Computed values

rhombohedral Pb4GeTeS4 (R3m) / r2SCAN+rVV10 / total magnetic moment per atom: 0.00 μB/atom
monoclinic strontium metaniobate / r2SCANh / total magnetic moment per atom: 0.00 μB/atom
trigonal Mn8H5 (P-3m1) / DFT-r2SCAN / total magnetic moment per atom: 0.00 μB/atom
tetragonal HgIn4Te3 (I4/mcm) / r2SCAN+rVV10 / total magnetic moment per atom: 0.00 μB/atom
orthorhombic CdSnSe (Cmme) / r2SCAN+rVV10 / total magnetic moment per atom: 0.00 μB/atom
orthorhombic HfPd (Cmcm) / DFT-r2SCAN / total magnetic moment per atom: 0.00 μB/atom
hexagonal HfRuGe (P-62m) / DFT-r2SCAN / total magnetic moment per atom: 0.00 μB/atom
monoclinic ordered SiTe0.5S0.5 (P2_1/m) / DFT-r2SCAN / total magnetic moment per atom: 0.00 μB/atom
La4GeTe3 (I4/mmm) / DFT-r2SCAN / total magnetic moment per atom: 0.00 μB/atom
Na2H4Te2O7 (P-1) / r2SCAN+rVV10 / total magnetic moment per atom: 0.00 μB/atom
cubic Mn3Ni9Ga4 (Pm-3m) / DFT-r2SCAN / total magnetic moment per atom: 0.95 μB/atom
monoclinic Sc3In2Te6 (C2/m) / r2SCAN+rVV10 / total magnetic moment per atom: 0.00 μB/atom
orthorhombic PtGaGe (Pnma) / DFT-r2SCAN / total magnetic moment per atom: 0.00 μB/atom
rhombohedral LiErS2 (R-3m) / DFT-r2SCAN (remark: 4f moments left out) / total magnetic moment per atom: 0.00 μB/atom
monoclinic Ca3LaNi2 (C2/m) / DFT-r2SCAN / total magnetic moment per atom: 0.00 μB/atom
tetragonal LaHg2Bi (P4/mmm) / DFT-r2SCAN / total magnetic moment per atom: 0.00 μB/atom
monoclinic K2Hg3F8 (C2/m) / DFT-r2SCAN / total magnetic moment per atom: 0.00 μB/atom
orthorhombic Pd3Au2H (Imm2) / DFT-r2SCAN / total magnetic moment per atom: 0.00 μB/atom
K2TeOF4 (Cmcm) / r2SCAN+rVV10 / total magnetic moment per atom: 0.00 μB/atom
alpha-Bi2O2(SeO3) / r2SCAN+rVV10 / total magnetic moment per atom: 0.00 μB/atom
triclinic SrZnMn(PO4)2 (P-1) / r2SCAN+U / total magnetic moment per atom: 0.00 μB/atom
tetragonal SmCoIn5 (P4/mmm) / DFT-r2SCAN (remark: 4f moments left out) / total magnetic moment per atom: 0.00 μB/atom
TaFe4Ir (P3m1) / DFT-r2SCAN / total magnetic moment per atom: 1.72 μB/atom
hexagonal Th2PbC (P6_3/mmc) / DFT-r2SCAN / total magnetic moment per atom: 0.00 μB/atom
MgZn3Se4 (I-42m) / DFT-HSE06 / total magnetic moment per atom: 0.00 μB/atom
orthorhombic Rb3Li2Sn9 (Immm) / DFT-r2SCAN / total magnetic moment per atom: 0.00 μB/atom
tetragonal FeCo2 (I4/mmm) / DFT-r2SCAN / total magnetic moment per atom: 2.19 μB/atom
trigonal BiAlTeO6 (P-31c) / DFT-r2SCAN / total magnetic moment per atom: 0.00 μB/atom
cubic Sr2OsH6 (Fm-3m) / DFT-r2SCAN / total magnetic moment per atom: 0.00 μB/atom
trigonal Li2Pt2Sn (P-3m1) / r2SCAN+rVV10 / total magnetic moment per atom: 0.00 μB/atom
AlMoO4 (Cmmm) / r2SCAN+U / total magnetic moment per atom: 0.00 μB/atom
NaBaP (P-62m) / DFT-HSE06 / total magnetic moment per atom: 0.00 μB/atom